Calculated properties

r2SCAN+D3(BJ) run on WVS4 [P-6m2], neutral S vacancy (next to 3 W), 24-atom cell, from the pure elements finished: formation energy = 3.5 eV
DFT (r2SCAN) run on chalcopyrite BeSiN₂, neutral Be-on-Si antisite defect, 32-atom supercell, elemental reference states finished: formation energy = 5.3 eV
PBE+D3(BJ) run on TaMoS3Se [P3m1], neutral Se-on-S antisite (site 2 of 3), 24-atom cell, from the pure elements finished: formation energy = 0.6 eV
DFT (r2SCAN) run on BiSbSe₃, neutral vacant Se site (next to 3 Bi and 3 Sb) in a sheet, 35-atom supercell, elemental reference states finished: formation energy = 1.6 eV
GFN1-xTB (tight binding) run on Pd [Fm3̄m, no. 225], neutral interstitial Pd, 27-atom supercell, elemental reference states finished: formation energy = 3.5 eV
DFT-PBEsol run on L12 Fe₃Pt, neutral vacant Fe site (site 1 of 2), 32-atom simulation cell, Fe-rich chemical potentials finished: formation energy = 1.6 eV
PET-OMAD-S (machine-learned potential) run on ScAgGe [P31m, no. 157], neutral interstitial Ag, 27-atom supercell, elemental reference states finished: formation energy = 3.2 eV
DFT-PBE run on WSi₂ [Immm, no. 71], neutral C at an interstitial site, biaxially strained by -0.5% in the (100) plane, supercell of 27 atoms, silicon-rich (remark: doubtful: it includes the strain energy of another functional's geometry) finished: formation energy = 4.9 eV